Within r2SCAN, a substitutional Bi impurity at the Si site (BiSi) in alpha-N₄Si₃ (on the 6c site with 4 N neighbours at a mean 1.74 Å) is found to have a d_min(Bi–N), q = 0 of 2.21 Å, a bismuth displacement from the lattice site in the 0 charge state of 1.88 Å, a d_min(Bi–N), q = -1 of 2.17 Å, a bismuth displacement from the lattice site in the -1 charge state of 1.85 Å, a d_min(Bi–N), q = -3 of 2.24 Å and a bismuth displacement from the lattice site in the -3 charge state of 1.96 Å.

Bi incorporated on the Al sublattice in InAl<sub>7</sub>N<sub>8</sub> in Cm, no. 8 (ordered alloy, Wyckoff position 2a, coordinated by 4 N at an average distance of 1.91 Å) was studied in HSE06, where its d_min(Bi–N), q = +2 equals 2.07 Å, its bismuth displacement from the lattice site in the +2 charge state equals 0.01 Å, its d_min(Bi–N), q = +1 equals 2.16 Å, its bismuth displacement from the lattice site in the +1 charge state equals 0.04 Å, its d_min(Bi–N), q = 0 equals 2.21 Å and its bismuth displacement from the lattice site in the 0 charge state equals 0.11 Å.

A substitutional Bi impurity at the Ga site (BiGa) in monoclinic Al₇GaN₈ in Cm (an ordered alloy) was studied in r2SCAN (remark: this charge state isn't settled), where its d_min(Bi–N), q = -2 equals 2.28 Å and its bismuth displacement from the lattice site in the -2 charge state equals 0.36 Å.